Computed values

| compound | symmetry | case | method | remark | result |
|---|---|---|---|---|---|
| SiO<sub>2</sub>-capped Si<sub>0.75</sub>Ge<sub>0.25</sub>(001) pseudomorphically strained to silicon | - | O atom (bonded to 2 Si at 1.62 to 1.63 Å with an angle of 145°; 2.6 Å from the defect's centre; 1.5 Å into the amorphous SiO2 from the interface) at an O vacancy with added F (charge +1; 1.8 Å into the amorphous SiO2 from the interface) in a stack | r2SCAN ΔSCF on HSE06 geometries | atoms' shifts narrowly missed their lab check; one small model of the interface; the alloy is an ordered stand-in | O 1s core-level shift relative to the same atom in the defect-free structure 0.93 eV |
| amorphous Al<sub>2</sub>O<sub>3</sub>/amorphous InGaZn<sub>4</sub>O<sub>7</sub> heterostructure | - | O atom (bonded to 3 Al at 1.77 to 1.94 Å; 4.7 Å from the defect's centre; 3.6 Å into the amorphous Al2O3 from the interface) at an O vacancy with added 2 H (charge +4; 0.1 Å into the amorphous InGaZn4O7 from the interface) in a stack | PBEsol ΔSCF on HSE06 geometries | atoms' shifts narrowly missed their lab check; one small model of the interface; includes a wider rearrangement of the stack; the passivant doesn't stay bonded at the defect | O 1s core-level shift relative to the same atom in the defect-free structure 1.65 eV; initial-state O 1s binding energy shift relative to the same atom in the defect-free structure 1.77 eV; final-state (screening) contribution to the O 1s binding energy shift relative to the same atom in the defect-free structure -0.12 eV |
| amorphous HfO2 on amorphous InGaZnO4 | - | O atom (bonded to 3 Hf at 2.05 to 2.19 Å; 5.4 Å from the defect's centre; 4.1 Å into the amorphous HfO2 from the interface) at an O vacancy with added 2 F (charge 0; 0.8 Å into the amorphous HfO2 from the interface) in a stack | PBEsol ΔSCF on HSE06 geometries | atoms' shifts narrowly missed their lab check; one small model of the interface; includes a wider rearrangement of the stack; atoms move off their sites | O 1s core-level shift relative to the same atom in the defect-free structure -0.16 eV; initial-state O 1s binding energy shift relative to the same atom in the defect-free structure -0.25 eV; final-state (screening) contribution to the O 1s binding energy shift relative to the same atom in the defect-free structure 0.09 eV |
| amorphous SiO<sub>2</sub> with an amorphous HfO<sub>2</sub> overlayer (model #2) | - | O atom (bonded to 1 Si at 1.65 Å and 2 Hf at 2.01 to 2.28 Å; 0.5 Å into the amorphous HfO2 from the interface) in a stack | r2SCAN ΔSCF on HSE06 geometries | atoms' shifts narrowly missed their lab check; one small model of the interface | O 1s binding energy shift relative to the average inside the amorphous HfO<sub>2</sub> 1.27 eV |
| La<sub>2</sub>O<sub>3</sub>(0001) (hexagonal phase, clean surface) | - | surface O atom (bonded to 6 La; 2.1 Å below the surface's top heavy atom; one of 9 alike) | PBEsol ΔSCF on r2SCAN+rVV10 geometries | its lab check passed, but had no case like this; the substrate's O line converged slowly; a little less sure, as it converged slowly | O 1s relative binding energy (substrate line set to zero) -0.25 eV |
| beta-gallia | - | tungsten at the gallium position, charge +3, on the Ga site with 6 O at 1.94 to 2.07 Å, atom: O with 1 W at 1.94 Å and 3 Ga at 1.95 to 2.26 Å, 1.9 Å from the defect | PBEsol ΔSCF on r2SCAN geometries | such values missed their lab check | O 1s XPS chemical shift vs. the equivalent site in the defect-free crystal 1.44 eV; O 1s XPS chemical shift vs. the mean of all oxygen sites in the defect-free crystal 1.55 eV |
| bare (0001) β-Si<sub>3</sub>N<sub>4</sub> | - | O atom (in O2; bonded to O, and to Si of the surface) of reacted O3 (split into O (on Si) and O2 (on N and Si)), coverage = 0.67/nm2 | HSE06 ΔSCF on r2SCAN+rVV10 geometries | not checked against measurements; the surface is metastable, as it has a lower form; other products may be lower; less sure, as electrons probably drifted into a level that the hole pulls down | core-level O 1s binding-energy shift (relative to O bonded to 2 O in gaseous O3) -10.97 eV |
| α-cristobalite SiO2(101) with 2.4 OSiMe3 and 2.4 OH per nm² | - | O atom (in a molecule with no bond to the surface; bonded to H and C; donating an H bond to O) of intact adsorbed acetic acid, coverage 0.61 per nm² | r2SCAN ΔSCF on r2SCAN+rVV10 geometries | not checked against measurements; one of several forms of this termination; at best metastable, as a reacted form is lower | BE(O 1s) − BE(O 1s of O bonded to H and C in gaseous AcOH) -1.56 eV; initial-state part of the O 1s shift (relative to O bonded to H and C in gaseous AcOH) -0.29 eV; final-state (screening) part of the O 1s shift (relative to O bonded to H and C in gaseous AcOH) -1.27 eV |
| amorphous In<sub>2</sub>O<sub>3</sub> (a-In<sub>2</sub>O<sub>3</sub>) | - | O atom (of a hydroxyl; neighbours In at 2.13 Å (which has 6 O), In at 2.29 Å (6 O), In at 2.36 Å (6 O); H at 0.997 Å; 1.0 Å from the defect) at interstitial H (charge -1; as a hydroxyl; nearest metals In at 2.6 Å, In at 2.7 Å, In at 2.8 Å, In at 2.9 Å and In at 2.9 Å) | HSE06 ΔSCF on r2SCAN geometries | a learned potential made the glass; it may ionize in a larger cell; metals trap two of the electrons, and in HSE06 such forms are almost never as stable as charge +1; includes a lasting rearrangement of the glass; without the cell's charged background, about 0.2 eV higher per unit of positive charge | O 1s core-level binding energy shift relative to the O average in the defect-free film 1.34 eV |
| alpha-Al2O3 | R-3c | P on O's site, charge -1, atom: O with 4 Al at 1.79 to 2.16 Å, 2.8 Å from the defect | r2SCAN ΔSCF | such values missed their lab check | O 1s core-level binding energy shift from the defect-free crystal -1.13 eV; initial-state component of the oxygen 1s XPS chemical shift, referenced to the defect-free host -0.92 eV; screening contribution to the O 1s binding-energy shift with respect to the pristine crystal -0.21 eV |
| amorphous In-Ga-Zn oxide (In:Ga:Zn = 5:1:6) | - | O atom (neighbours Zn at 1.93 Å (which has 4 O), Zn at 1.95 Å (3 O), In at 2.06 Å (4 O); 3.0 Å from the defect) at an O vacancy holding one H (charge -1; as H on metal; the missing O was bonded to 1 In, 1 Ga and 1 Zn; nearest metals Ga at 1.8 Å, Zn at 2.1 Å, In at 2.7 Å, In at 3.0 Å and Zn at 3.0 Å) | r2SCAN ΔSCF | not checked against measurements; a learned potential made the glass; it may ionize in a larger cell; metals trap two of the electrons, and in HSE06 such forms are almost never as stable as charge +1; includes a lasting rearrangement of the glass; without the cell's charged background, about 0.2 eV higher per unit of positive charge | O 1s core-level binding energy shift relative to the O average in the defect-free film 0.16 eV |
| amorphous Al2O3 on SnO(001) | - | O atom (bonded to 3 Al at 1.79 to 1.99 Å; 1.6 Å into the amorphous Al2O3 from the interface) in a stack | PBEsol ΔSCF on HSE06+D3(BJ) geometries | atoms' shifts narrowly missed their lab check; one small model of the interface; includes this model's interface dipole | ΔBE(O 1s) vs. the SnO interior mean 1.00 eV; oxygen 1s binding energy shift excluding final-state effects, measured from the average line inside the SnO -0.61 eV; final-state contribution to the O 1s core-level shift relative to the mean line inside the SnO 1.61 eV |
| amorphous phase of In-Ga-Zn-O with 1:1:2 cation stoichiometry | - | O atom (neighbours Ga at 1.86 Å (which has 4 O), Zn at 1.93 Å (4 O), Zn at 1.98 Å (4 O), Zn at 2.27 Å (4 O); 2.73 Å from the defect) at an O vacancy (charge 0; the missing O was bonded to 1 Ga and 2 Zn; nearest metals Ga at 1.5 Å, Zn at 1.6 Å, Zn at 1.7 Å, Zn at 3.2 Å and Ga at 3.3 Å) | HSE06 ΔSCF on r2SCAN geometries | not checked against measurements; a learned potential made the glass | O 1s core-level binding energy shift relative to the O average in the defect-free film 0.16 eV |
| amorphous phase of In-Ga-Zn-O with 3:1:2 cation stoichiometry | - | O atom (neighbours Ga at 1.87 Å (which has 4 O), In at 2.17 Å (5 O), In at 2.21 Å (6 O); 2.96 Å from the defect) at an O vacancy (charge 0; the missing O was bonded to 1 In, 1 Ga and 2 Zn; nearest metals Ga at 1.7 Å, Zn at 1.8 Å, Zn at 1.9 Å, In at 2.6 Å and Ga at 3.3 Å) | r2SCAN ΔSCF | not checked against measurements; a learned potential made the glass | O 1s core-level binding energy shift relative to the O average in the defect-free film 0.21 eV |
| amorphous HfO<sub>2</sub>/amorphous Al<sub>2</sub>O<sub>3</sub> heterostructure | - | O atom (bonded to 2 Hf at 1.93 to 1.95 Å with an angle of 149°; 5.7 Å from the defect's centre; 4.8 Å into the amorphous HfO2 from the interface) at an O vacancy (charge 0; 1.7 Å into the amorphous HfO2 from the interface) in a stack | r2SCAN ΔSCF on HSE06 geometries | atoms' shifts narrowly missed their lab check; one small model of the interface | O 1s core-level shift relative to the same atom in the defect-free structure 0.15 eV |
| amorphous In-Zn oxide (In:Zn = 1:2) | - | O atom (neighbours Zn at 1.91 Å (which has 4 O), Zn at 1.98 Å (5 O), In at 2.07 Å (6 O), Zn at 2.12 Å (5 O)), defect-free, quenched sample 2 | HSE06 ΔSCF on r2SCAN geometries | not checked against measurements; a learned potential made the glass | O 1s core-level binding energy shift relative to the O average in the defect-free film -0.25 eV |